compound; symmetry; theory; result
cubic Cs₂Hg₃Sn₂; #199; r2SCAN meta-GGA; volume 43 Å³ per atom
rhombohedral KLaTc₂O₆; #155; r2SCAN meta-GGA; "largest atomic moment 1.45 μB; magnetisation 0.00 T; lead of parallel spins over the best other order -364.8 meV per magnetic atom"